Calculated properties

Task: estimate the RPBE at r2SCAN's lattice result for the silicon-yttrium pair (SiLa–YLa) in A-La2O3 (charge state +1, C1 symmetry, close to Cs).
Answer: ⟨d(Si–O)⟩ over 4 O neighbors of the defect Si 1.671 Å

Q: What does rev-vdW-DF2 give for the reaction Ni(tmeda)Cl2(g) + 4/21 O3(g) → Ni(s) + 6/7 tmeda(g) + 2/7 HCN(g) + 4/7 CO(g) + 2 HCl(g) (tmeda: tetramethylethylenediamine) (remark: this method missed its lab check, putting depositions too far uphill)?
A: The ZPE-uncorrected reaction energy (electronic energies only) is 0.68 eV, the free energy change of the reaction at 200 °C, 1 bar of each gas is -1.60 eV, the free energy change of the reaction at 300 °C, 1 bar of each gas is -2.00 eV and the free energy change of the reaction at 400 °C, 1 bar of each gas is -2.40 eV.

Q: What does harmonic transition-state theory on rev-vdW-DF2 give for *RhH(CO)4 → *Rh(CO)4 + *H on CO*-precovered Rh(111), 6.0 CO* nm⁻² (slab cell with a surface area of 1.01 nm²) (remark: this method missed its lab check on clean surfaces' barriers; a ligand is bound by another atom than usual; an adsorbed state may be short-lived; it may split as it lands; the layer rearranges into a higher form than its reference, and a lower one may exist)?
A: The 200 °C forward rate constant, log10(k/s⁻¹) is 11.1, the 300 °C forward rate constant, log10(k/s⁻¹) is 11.5 and the 400 °C forward rate constant, log10(k/s⁻¹) is 11.7.

Task: estimate the rev-vdW-DF2 result for Al(CH3)I2 adsorbed on Al/Cu-terminated η2-CuAl(001) (axes b < c < a) (remark: this method missed its lab check).
Answer: E_ads (negative if bound) -2.28 eV and formation energy referenced to solid Al and gas-phase CH4, HI and H2 -3.58 eV

Q: What does r2SCAN-D4//ωB97X-D3(BJ) give for the gas-phase dissociation MnCp(CO)2(OH2) → MnCp(CO)(OH2) + CO (remark: not checked against measurements; a ground state's spin is unsure)?
A: The bond dissociation energy (BDE) at 0 K is 2.18 eV.

Q: What does r2SCAN on HSE06 geometries give for a ruthenium-on-titanium substitution (RuTi) in rutile TiO2 [P4_2/mnm] (charge +2, spin 1, about C2 symmetry, nucleus: O with 2 Ti at 1.93 Å and 1 Ru at 2.07 Å, 2.07 Å from the atom with the most spin) (remark: in a test radical the isotropic part was over 25% off the all-electron value)?
A: The ¹⁷O hyperfine coupling (Axx + Ayy + Azz)/3 is -0.45 MHz and the anisotropic ¹⁷O hyperfine coupling constant b (A∥ = a + 2b) is -1.37 MHz.

Q: What does optB86b-vdW on r2SCAN geometries give for K on Ti's site in TiB2 [P6/mmm] (rich limits set by the pure elements or spontaneous vacancies, ignoring other compounds) (remark: not checked against measurements; may not be converged with the cell's size)?
A: The heat of solution of bulk potassium at the Ti-rich limit is 9.13 eV and the heat of solution of bulk potassium at the B-rich limit is 5.84 eV.

Task: estimate the r2SCAN result for decohesion between adjacent (110) planes in orthorhombic TiSi2 [Cmcm] (C49-type cell (a < c < b), separation between atomic layers spaced 0.70 Å, both cleaved surfaces exposing Ti).
Answer: broken-bond density 40.1 per nm² and elastic stiffness C′_33 (x′_3 along the plane normal) 290 GPa